With r2SCAN, we obtain for KDyS2 (space group R-3m, rhombohedral) a lattice thermal conductivity along a at 300 K by the Boltzmann equation in r2SCAN of 5.66 W/(m K), a lattice thermal conductivity along b at 300 K by the Boltzmann equation in r2SCAN of 5.66 W/(m K), a lattice thermal conductivity along c at 300 K by the Boltzmann equation in r2SCAN of 2.58 W/(m K), a free path beyond which half of the heat is carried at 300 K by the Boltzmann equation in r2SCAN of 24.6 nm, a mean lattice thermal conductivity with one isotope of each element at 300 K by the Boltzmann equation in r2SCAN of 4.67 W/(m K) and a share of the heat-carrying phonons' scattering that is by four-phonon collisions at 300 K by the Boltzmann equation in r2SCAN of 7.5 %.

With r2SCAN, we obtain for CuGeF6 (space group P-1) (remark: without scattering by spins) a lattice thermal conductivity along a at 300 K by the Boltzmann equation in r2SCAN of 4.13 W/(m K), a lattice thermal conductivity along b at 300 K by the Boltzmann equation in r2SCAN of 3.92 W/(m K), a lattice thermal conductivity along c at 300 K by the Boltzmann equation in r2SCAN of 6.46 W/(m K), a mean lattice thermal conductivity with one isotope of each element at 300 K by the Boltzmann equation in r2SCAN of 4.98 W/(m K) and a lattice thermal conductivity in its best direction at 300 K by the Boltzmann equation in r2SCAN of 6.52 W/(m K).

Calculations on Na2CuAs (space group Cmcm, orthorhombic) with r2SCAN+rVV10 yield a lattice thermal conductivity along a at 300 K by the Boltzmann equation in r2SCAN of 1.98 W/(m K), a lattice thermal conductivity along b at 300 K by the Boltzmann equation in r2SCAN of 2.08 W/(m K), a lattice thermal conductivity along c at 300 K by the Boltzmann equation in r2SCAN of 3.05 W/(m K), a free path beyond which half of the heat is carried at 300 K by the Boltzmann equation in r2SCAN of 13.1 nm, a mean lattice thermal conductivity with one isotope of each element at 300 K by the Boltzmann equation in r2SCAN of 2.38 W/(m K) and a share of the heat-carrying phonons' scattering that is by four-phonon collisions at 300 K by the Boltzmann equation in r2SCAN of 9.7 %.

With r2SCAN, we obtain for AlSiP (space group R3m, rhombohedral) a lattice thermal conductivity along a at 300 K by the Boltzmann equation in r2SCAN of 90.11 W/(m K), a lattice thermal conductivity along b at 300 K by the Boltzmann equation in r2SCAN of 90.11 W/(m K), a lattice thermal conductivity along c at 300 K by the Boltzmann equation in r2SCAN of 68.81 W/(m K), a free path beyond which half of the heat is carried at 300 K by the Boltzmann equation in r2SCAN of 216.9 nm, a mean lattice thermal conductivity with one isotope of each element at 300 K by the Boltzmann equation in r2SCAN of 84.30 W/(m K) and a share of the heat-carrying phonons' scattering that is by four-phonon collisions at 300 K by the Boltzmann equation in r2SCAN of 7.3 %.

With r2SCAN+rVV10, we obtain for ZnInAsTe (space group R3m) a lattice thermal conductivity along a at 300 K by the Boltzmann equation in r2SCAN of 13.14 W/(m K), a lattice thermal conductivity along b at 300 K by the Boltzmann equation in r2SCAN of 13.14 W/(m K), a lattice thermal conductivity along c at 300 K by the Boltzmann equation in r2SCAN of 10.56 W/(m K), a free path beyond which half of the heat is carried at 300 K by the Boltzmann equation in r2SCAN of 201.3 nm, a mean lattice thermal conductivity with one isotope of each element at 300 K by the Boltzmann equation in r2SCAN of 12.47 W/(m K) and a share of the heat-carrying phonons' scattering that is by four-phonon collisions at 300 K by the Boltzmann equation in r2SCAN of 15.0 %.

With r2SCAN+rVV10, we obtain for Sr3Ga2P4 (space group C2/c) a lattice thermal conductivity along a at 300 K by the Boltzmann equation in r2SCAN of 2.70 W/(m K), a lattice thermal conductivity along b at 300 K by the Boltzmann equation in r2SCAN of 2.74 W/(m K), a lattice thermal conductivity along c at 300 K by the Boltzmann equation in r2SCAN of 2.43 W/(m K), a free path beyond which half of the heat is carried at 300 K by the Boltzmann equation in r2SCAN of 47.0 nm, a mean lattice thermal conductivity with one isotope of each element at 300 K by the Boltzmann equation in r2SCAN of 2.63 W/(m K) and a share of the heat-carrying phonons' scattering that is by four-phonon collisions at 300 K by the Boltzmann equation in r2SCAN of 9.4 %.

Calculations on EuIr2P2 (space group P3221, trigonal) with r2SCAN (remark: without scattering by spins) yield a lattice thermal conductivity along a at 300 K by the Boltzmann equation in r2SCAN of 4.34 W/(m K), a lattice thermal conductivity along b at 300 K by the Boltzmann equation in r2SCAN of 4.34 W/(m K), a lattice thermal conductivity along c at 300 K by the Boltzmann equation in r2SCAN of 7.96 W/(m K), a mean lattice thermal conductivity with one isotope of each element at 300 K by the Boltzmann equation in r2SCAN of 5.59 W/(m K) and a lattice thermal conductivity in its best direction at 300 K by the Boltzmann equation in r2SCAN of 7.96 W/(m K).

Calculations on Ba3Co2O9 (space group R-3c) with r2SCAN (remark: without scattering by spins) yield a lattice thermal conductivity along a at 300 K by the Boltzmann equation in r2SCAN of 2.94 W/(m K), a lattice thermal conductivity along b at 300 K by the Boltzmann equation in r2SCAN of 2.94 W/(m K), a lattice thermal conductivity along c at 300 K by the Boltzmann equation in r2SCAN of 2.12 W/(m K), a mean lattice thermal conductivity with one isotope of each element at 300 K by the Boltzmann equation in r2SCAN of 2.67 W/(m K) and a lattice thermal conductivity in its best direction at 300 K by the Boltzmann equation in r2SCAN of 2.94 W/(m K).